Calculated properties

TiNbNi [Ima2] | SevenNet-0 (machine-learned potential) | polycrystalline shear modulus in the Voigt-Reuss-Hill approximation 33.61 GPa | Young's modulus (Voigt–Reuss–Hill average) 94.86 GPa | Poisson's ratio ν$_H$ in the Hill approximation 0.411 | longitudinal sound velocity v$_l$ (polycrystalline) 5.553 km/s | shear sound speed (polycrystalline) 2.158 km/s | Debye temperature (elastic) 293.4 K